Calculated properties

Ti3P-type Nb3Si [P42/n]; revTPSS; formation energy per atom: -0.50 eV/atom
orthorhombic BaC₂O₂N₄·3H₂O [Pnma]; r²SCAN+rVV10; magnetization M: 0.00 μB/atom
orthorhombic ZnGaAlO₄ [Imma]; HSE06; theoretical smallest valence-to-conduction band separation at the same k-point: 5.18 eV
orthorhombic Pr₂Pt₃Ga₅ [Ibam]; r2SCAN; bulk modulus B0: 122 GPa